Calculated properties

DFT-PBEsol gives a substitutional Cl impurity at the O site (ClO) in bismuth oxysulphide (I4/mmm) (substituted fraction x = 1/10) (remark: doubtful) a substitutional energy of 3.13 eV.
DFT (r2SCAN) gives the (100) surface of SiGe5 (I-4m2) (8.0 Å film, hydrogen-capped) a nucleus-to-nucleus film thickness excluding hydrogen atoms of 5.929 Å and a smallest separation between two non-hydrogen atoms of 2.388 Å.
DFT-PBE gives the (110) surface of PbGe (F-43m) (6.8 Å film) an E_surf of 0.47 J/m2.
DFT-PBE predicts that the (010) face of MnP-type palladium monosilicide (Pnma) (slab thickness = 3.5 Å) has a mean NN distance of 2.349 Å, a slab thickness between the outermost nuclei of 1.423 Å and a minimum atomic pair distance r_min of 2.349 Å.
LAK gives a neutral interstitial H atom (H_i) in W2SSeTe2 (P3m1) (24-atom cell, chemical potentials of the pure elements) (remark: doubtful: it includes the strain energy of another functional's geometry) a defect formation enthalpy ΔHf of 1.48 eV.
DFT (LDA) predicts that Fe3Ni intermetallic (Cmmm) has a N(E) within ~0.2 eV of EF of 0.947 states/eV per atom, an average vF of 3.030 10⁵ m/s, a spin polarization near EF of -31.49 % and a largest local magnetic moment (spin contribution) of 2.569 μ_B.
DFT-PBEsol gives the (100) face of indium aluminum arsenide (In2Al3As5) (I-4m2) (slab thickness = 8.3 Å) an E_surf of 0.68 J/m2.
Experimentally, TiSi2 (Fddd) has a work function of 4 eV (approximate mid-value of reported values). DFT-PBEsol predicts that the (001) face of C54 titanium disilicide (slab thickness = 6.4 Å) has a workfunction of 3.68 eV.